orthorhombic Hf2Ti7 intermetallic (space group Amm2, orthorhombic), uniaxial [100] strain of +3%
functional: LDA
a-axis lattice constant: 2.934 Å
b: 13.51 Å
c-axis lattice parameter: 7.845 Å
D_calc: 7.392 g cm⁻³
nearest-neighbor distance averaged over all atoms: 2.657 Å
shortest Hf–neighbor distance in the first coordination shell: 2.587 Å

CoPt3GeSi3 (space group Pm), -1% biaxial strain in the (010) plane
functional: SevenNet-0 (machine-learned potential)
mean atomic volume: 15 Å³ per atom

monoclinic Li3PS2Se2 (space group P21, monoclinic)
functional: PET-OMAD-S (machine-learned potential)
mean atomic volume: 21 Å³ per atom

trigonal InAl5As6 (indium aluminum arsenide) (space group P3m1, trigonal)
functional: PBEsol
direction-averaged hole mass mh (harmonic mean): 0.245 m₀

hexagonal ordered Cd0.5Mg0.5 (space group P-6m2, hexagonal)
functional: LDA
electronic density of states near the Fermi level (within about 0.2 eV): 0.284 states/eV per atom
G_VRH: 17.84 GPa
Hill Young's modulus EH: 48.10 GPa
c11: 67.44 GPa
c12: 44.00 GPa
c13: 38.30 GPa

HfZrO4 (space group I-4m2)
functional: PET-OMat-S (machine-learned potential)
mean atomic volume: 14 Å³ per atom

cubic MnZn4 intermetallic (space group Im-3m, cubic)
functional: PBEsol
remark: not the ground state
mean atomic volume: 18 Å³ per atom

rhombohedral Ba3LaFeO6 (barium lanthanum iron oxide) (space group R-3c, rhombohedral)
functional: r2SCAN
largest atomic spin magnetic moment: 4.050 μB